Simulation summary

PBE predicts that NaEuZn2 in P4/mmm (at 1.5 GPa) has a magnetic moment of 0.0 μB per atom.

PBE gives Cr3SeTe2 in P-6m2, hexagonal a magnetic moment of 2.0 μB per atom.

PBEsol gives manganese ditelluride (MnTe2) in Pa-3, cubic a magnetic moment of 0.4 μB per atom.

PBE predicts that AlWCo6 in P-6m2 (remark: doubtful) has a magnetic moment of 0.6 μB per atom.

PBE gives Ba5Co17Si8 in Amm2, orthorhombic a magnetic moment of 0.4 μB per atom.

AM05 gives GeMnNiSn in F-43m, cubic a magnetic moment of 1.0 μB per atom.

In the lab, Co (Fm-3m) shows a saturation moment per atom of 1.7 μB (fcc, approximate value). LDA gives β-cobalt metal a magnetic moment of 1.6 μB per atom.

PBE+U predicts that FeInF5 in Cmcm has a magnetic moment of 0.0 μB per atom.

HSE06 predicts that MnTe in P63/mmc (+3% biaxial strain in the (11-20) plane) has a magnetic moment of 0.0 μB per atom.

r2SCAN predicts that Fe3Co2Ni in P-3m1 (+2.25% biaxial strain in the (0001) plane) has a magnetic moment of 2.2 μB per atom.

PBE gives a two-dimensional (2D) nanosheet of CdCl4Mn (both in-plane lattice constants changed by +2.4%) a magnetic moment of 0.8 μB per atom.

PBE gives Co4Ni3Cu in Pmmm (at 6 GPa) a magnetic moment of 1.1 μB per atom.

r2SCAN gives MnO6RuSr2 in I4/m, tetragonal a magnetic moment of 0.1 μB per atom.

PBEsol predicts that Pb2Rh2O5 in P4/mmm has a magnetic moment of 0.2 μB per atom.

PBE predicts that FeLa2O6Ti in P4/mmm, tetragonal has a magnetic moment of 0.3 μB per atom.

HSE06 predicts that iron thiophosphate (FePS3) in C2/m, monoclinic has a magnetic moment of 0.8 μB per atom.